Calculated properties

Task: estimate the DFT-PBEsol result for a substitutional Ga impurity at the B site in YPt6B2 [P-31m, no. 162] (1 in 6).
Answer: energy of substitution 1.62 eV

Task: estimate the MACE-MPA-0 (machine-learned potential) result for a substitutional Te impurity at the As site in Ga4P2AsSb [P2221, no. 17] (1 in 4).
Answer: energy of substitution 0.15 eV